Within r²SCAN, Ta2YLaO8 in No. 3 (-2.4% biaxial strain parallel to (001)) is found to have a lattice constant a of 5.088 Å, a lattice constant b of 5.469 Å, a lattice constant c of 5.497 Å, a density of 7.838 g/cm³, a mean distance to the nearest neighbour of 1.979 Å and a shortest distance from Ta to its first shell of neighbours of 1.851 Å. Within GGA-PBEsol, CdSbP in No. 5 (+1.5% axial strain in the [100] direction) is found to have a volume of 25.9 Å³/atom. Within PBEsol+U+D3, Cu2GaAlO4 in P-3m1 (at 12 GPa) is found to have a calculated smallest direct gap of 2.840 eV. BaCN2 in No. 166 was studied in LC-ωPBE, where its calculated band gap equals 9.19 eV. Ga2ZnSe3Te in No. 1 was studied in PET-OMAD-S (machine-learned potential), where its bulk modulus equals 38 GPa. PbThLi2Se4 in No. 10 was studied in GGA-PBEsol, where its volume equals 24.5 Å³/atom. Within PET-OMat-S (machine-learned potential), Ga2HgSeTe3 in No. 1 is found to have a volume of 32.2 Å³/atom. SnPtMg2 in No. 123 was studied in LDA, where its formation energy equals -0.52 eV/atom. Rb2KI3 in P-3m1 was studied in GGA-PBEsol, where its formation energy equals -1.63 eV/atom. FrCu3S2 in P-3m1 was studied in BLYP+D4+SOC, where its volume equals 27.8 Å³/atom. Within MACE-MPA-0 (machine-learned potential), Ag3CuNb2 in No. 187 is found to have a transverse speed of sound in a polycrystal of 2.055 km/s and an elastic Debye temperature of 269.9 K. Within PET-OMat-S (machine-learned potential), Cd6S2Se3Te in No. 156 is found to have a volume of 29.6 Å³/atom. AlCoBa2 in No. 160 (lattice parameters set to Ba2CoGa values) was studied in PET-OMat-S (machine-learned potential) (remark: without LO-TO splitting), where its highest zone-center phonon frequency equals 261 cm-1. Ga2Al2PAs3 in Fmm2 was studied in GGA-PBEsol (remark: doubtful), where its mean electronic relative permittivity equals 10.90 and its long-wavelength refractive index (mean over directions) equals 3.302. Within MS0, TiSi4C5 in No. 82 (+2.4% biaxial strain parallel to (001)) is found to have an energy relative to the unstrained cell of 13.18 meV/atom and a mean in-plane stress, positive in tension of 7.912 GPa. CuAu-I ordered GaInAs2 (+2% axial strain in the [001] direction) was studied in HSE, where its calculated band gap equals 0.57 eV. Experimentally, Ga0.5In0.5As (alloy, F-43m) has a band gap of 0.72 eV (polycrystal, 300 K, direct, n = 5e16 to 2.5e18 cm-3, photoconductivity).